Calculated properties

## MnPd2Ga (Fm-3m)
PBEsol+DMFT results
calculated band gap: 0.0 eV

## CuAlF6 (P-3), -2.4% (0001) biaxial strain
PBEsol results
remark: doubtful
volume: 11 Å³/atom